La2Pt8Sb in Amm2 | r2SCAN meta-GGA | La 5d contribution to N(EF) in states per eV per La atom: 0.31 | La 4f contribution to N(EF) in states per eV per La atom: 0.045 | Pt 5d contribution to N(EF) in states per eV per Pt atom: 0.42 | Sb 5s contribution to N(EF) in states per eV per Sb atom: 0.055 | Sb 5p contribution to N(EF) in states per eV per Sb atom: 0.30
Sr2RhIr3Ga4 in P-4m2 | r2SCAN meta-GGA | Sr 4d contribution to N(EF) in states per eV per Sr atom: 0.20 | Rh 4d contribution to N(EF) in states per eV per Rh atom: 0.31 | Ir 5d contribution to N(EF) in states per eV per Ir atom: 0.38 | Ga 4s contribution to N(EF) in states per eV per Ga atom: 0.051 | Ga 4p contribution to N(EF) in states per eV per Ga atom: 0.30
Co5Ga2As in Pbam | r2SCAN meta-GGA | Co 3d contribution to N(EF) in states per eV per Co atom: 0.58 | Ga 4s contribution to N(EF) in states per eV per Ga atom: 0.026 | Ga 4p contribution to N(EF) in states per eV per Ga atom: 0.12 | As 4s contribution to N(EF) in states per eV per As atom: 0.019 | As 4p contribution to N(EF) in states per eV per As atom: 0.10
CoIr3 in Pmmm | r2SCAN meta-GGA | Co 3d contribution to N(EF) in states per eV per Co atom: 0.89 | Ir 5d contribution to N(EF) in states per eV per Ir atom: 0.72
Hf4IrCu3 in Pmmm | r2SCAN meta-GGA | Hf 5d contribution to N(EF) in states per eV per Hf atom: 1.22 | Ir 5d contribution to N(EF) in states per eV per Ir atom: 0.33 | Cu 3d contribution to N(EF) in states per eV per Cu atom: 0.23
LaRuAl3 in P6_3/mmc | r2SCAN meta-GGA | La 5d contribution to N(EF) in states per eV per La atom: 0.37 | La 4f contribution to N(EF) in states per eV per La atom: 0.049 | Ru 4d contribution to N(EF) in states per eV per Ru atom: 0.29 | Al 3p contribution to N(EF) in states per eV per Al atom: 0.091
Ti2CSe in R3m | r2SCAN meta-GGA | Ti 3d contribution to N(EF) in states per eV per Ti atom: 0.31 | C 2p contribution to N(EF) in states per eV per C atom: 0.022 | Se 4p contribution to N(EF) in states per eV per Se atom: 0.021
Ni3Te4 in C2/m | r2SCAN meta-GGA | Ni 3d contribution to N(EF) in states per eV per Ni atom: 0.56 | Te 5s contribution to N(EF) in states per eV per Te atom: 0.034 | Te 5p contribution to N(EF) in states per eV per Te atom: 0.44
In4GeSb2Po in I-42m | r2SCAN+rVV10 | Po 6p contribution to N(EF) in states per eV per Po atom: 0.003
CaZn3Ga2 in C2/m | r2SCAN meta-GGA | Ca 3d contribution to N(EF) in states per eV per Ca atom: 0.29 | Zn 3d contribution to N(EF) in states per eV per Zn atom: 0.010 | Ga 4s contribution to N(EF) in states per eV per Ga atom: 0.027 | Ga 4p contribution to N(EF) in states per eV per Ga atom: 0.46
zeta-V4C3 | r2SCAN meta-GGA | V 3d contribution to N(EF) in states per eV per V atom: 0.67 | C 2p contribution to N(EF) in states per eV per C atom: 0.065
Sc3Zr3RuBi2 in P-62m | r2SCAN meta-GGA | Sc 3d contribution to N(EF) in states per eV per Sc atom: 0.69 | Zr 4d contribution to N(EF) in states per eV per Zr atom: 1.31 | Ru 4d contribution to N(EF) in states per eV per Ru atom: 0.76 | Bi 6s contribution to N(EF) in states per eV per Bi atom: 0.009 | Bi 6p contribution to N(EF) in states per eV per Bi atom: 0.077
Y3Ag3Zn8 in Immm | r2SCAN meta-GGA | Y 4d contribution to N(EF) in states per eV per Y atom: 1.22 | Ag 4d contribution to N(EF) in states per eV per Ag atom: 0.047 | Zn 3d contribution to N(EF) in states per eV per Zn atom: 0.009
Ba5SbP2 in I4/mcm | r2SCAN+rVV10 | Ba 5d contribution to N(EF) in states per eV per Ba atom: 0.088 | Sb 5s contribution to N(EF) in states per eV per Sb atom: 0.001 | Sb 5p contribution to N(EF) in states per eV per Sb atom: 0.020 | P 3p contribution to N(EF) in states per eV per P atom: 0.054
Hf4GeSe5 in C2/m | r2SCAN meta-GGA | Hf 5d contribution to N(EF) in states per eV per Hf atom: 0.56 | Ge 4s contribution to N(EF) in states per eV per Ge atom: 0.004 | Ge 4p contribution to N(EF) in states per eV per Ge atom: 0.073 | Se 4p contribution to N(EF) in states per eV per Se atom: 0.11
Ni5Cu7 in C2/m | r2SCAN meta-GGA | Ni 3d contribution to N(EF) in states per eV per Ni atom: 1.21 | Cu 3d contribution to N(EF) in states per eV per Cu atom: 0.15
BaPt5Sn3 in Cmcm | r2SCAN meta-GGA | Ba 5d contribution to N(EF) in states per eV per Ba atom: 0.34 | Pt 5d contribution to N(EF) in states per eV per Pt atom: 0.26 | Sn 5s contribution to N(EF) in states per eV per Sn atom: 0.066 | Sn 5p contribution to N(EF) in states per eV per Sn atom: 0.37
Sc2Fe5GeB2 in P4/mbm | r2SCAN meta-GGA | Sc 3d contribution to N(EF) in states per eV per Sc atom: 0.20 | Fe 3d contribution to N(EF) in states per eV per Fe atom: 0.69 | Ge 4s contribution to N(EF) in states per eV per Ge atom: 0.036 | Ge 4p contribution to N(EF) in states per eV per Ge atom: 0.16 | B 2p contribution to N(EF) in states per eV per B atom: 0.15
La6Al2Ge in P-62m | r2SCAN meta-GGA | La 5d contribution to N(EF) in states per eV per La atom: 0.74 | La 4f contribution to N(EF) in states per eV per La atom: 0.073 | Al 3p contribution to N(EF) in states per eV per Al atom: 0.33 | Ge 4s contribution to N(EF) in states per eV per Ge atom: 0.027 | Ge 4p contribution to N(EF) in states per eV per Ge atom: 0.18
Ba2AlSn2 in C2/m | r2SCAN meta-GGA | Ba 5d contribution to N(EF) in states per eV per Ba atom: 0.48 | Al 3p contribution to N(EF) in states per eV per Al atom: 0.33 | Sn 5s contribution to N(EF) in states per eV per Sn atom: 0.020 | Sn 5p contribution to N(EF) in states per eV per Sn atom: 0.39
Hf4RhPd in Cmmm | r2SCAN meta-GGA | Hf 5d contribution to N(EF) in states per eV per Hf atom: 0.60 | Rh 4d contribution to N(EF) in states per eV per Rh atom: 0.34 | Pd 4d contribution to N(EF) in states per eV per Pd atom: 0.21
HoNi9In2 in P4/mbm | r2SCAN meta-GGA | Ho 5d contribution to N(EF) in states per eV per Ho atom: 0.30 | Ni 3d contribution to N(EF) in states per eV per Ni atom: 0.82 | In 5s contribution to N(EF) in states per eV per In atom: 0.060 | In 5p contribution to N(EF) in states per eV per In atom: 0.24
Ti5NiIr4 in P4/mmm | r2SCAN meta-GGA | Ti 3d contribution to N(EF) in states per eV per Ti atom: 1.23 | Ni 3d contribution to N(EF) in states per eV per Ni atom: 0.83 | Ir 5d contribution to N(EF) in states per eV per Ir atom: 0.36
Ca3Si5 in Fdd2 | r2SCAN meta-GGA | Ca 3d contribution to N(EF) in states per eV per Ca atom: 0.15 | Si 3p contribution to N(EF) in states per eV per Si atom: 0.18
V5Al2C3 in R-3m | r2SCAN meta-GGA | V 3d contribution to N(EF) in states per eV per V atom: 0.92 | Al 3p contribution to N(EF) in states per eV per Al atom: 0.069 | C 2p contribution to N(EF) in states per eV per C atom: 0.054
Y4GeSeS2 in P2/m | r2SCAN meta-GGA | Y 4d contribution to N(EF) in states per eV per Y atom: 0.51 | Ge 4s contribution to N(EF) in states per eV per Ge atom: 0.003 | Ge 4p contribution to N(EF) in states per eV per Ge atom: 0.13 | Se 4p contribution to N(EF) in states per eV per Se atom: 0.072 | S 3p contribution to N(EF) in states per eV per S atom: 0.058
Hf2NiIr3Si4 in P-4m2 | r2SCAN meta-GGA | Hf 5d contribution to N(EF) in states per eV per Hf atom: 0.73 | Ni 3d contribution to N(EF) in states per eV per Ni atom: 0.38 | Ir 5d contribution to N(EF) in states per eV per Ir atom: 0.39 | Si 3p contribution to N(EF) in states per eV per Si atom: 0.26
Ca2Sc2CBi2 in I4/mmm | r2SCAN meta-GGA | Ca 3d contribution to N(EF) in states per eV per Ca atom: 0.013 | Sc 3d contribution to N(EF) in states per eV per Sc atom: 0.040 | C 2p contribution to N(EF) in states per eV per C atom: 0.037 | Bi 6s contribution to N(EF) in states per eV per Bi atom: 0.001 | Bi 6p contribution to N(EF) in states per eV per Bi atom: 0.020
CuGaTiTe3 in P2_1/m | r2SCAN+rVV10 | Cu 3d contribution to N(EF) in states per eV per Cu atom: 0.010 | Ga 4s contribution to N(EF) in states per eV per Ga atom: 0.021 | Ga 4p contribution to N(EF) in states per eV per Ga atom: 0.020 | Ti 3d contribution to N(EF) in states per eV per Ti atom: 0.44 | Te 5s contribution to N(EF) in states per eV per Te atom: 0.002 | Te 5p contribution to N(EF) in states per eV per Te atom: 0.029
Zr2NiN in Cmcm | r2SCAN meta-GGA | Zr 4d contribution to N(EF) in states per eV per Zr atom: 0.84 | Ni 3d contribution to N(EF) in states per eV per Ni atom: 0.40 | N 2p contribution to N(EF) in states per eV per N atom: 0.15
ThCrB4 in Pbam | r2SCAN meta-GGA | Th 6d contribution to N(EF) in states per eV per Th atom: 0.23 | Th 5f contribution to N(EF) in states per eV per Th atom: 0.15 | Cr 3d contribution to N(EF) in states per eV per Cr atom: 0.65 | B 2p contribution to N(EF) in states per eV per B atom: 0.063
Sm2CuAs3O in Pnma | r2SCAN meta-GGA | Sm 5d contribution to N(EF) in states per eV per Sm atom: 0.060 | Cu 3d contribution to N(EF) in states per eV per Cu atom: 0.080 | As 4s contribution to N(EF) in states per eV per As atom: 0.018 | As 4p contribution to N(EF) in states per eV per As atom: 0.15 | O 2p contribution to N(EF) in states per eV per O atom: 0.006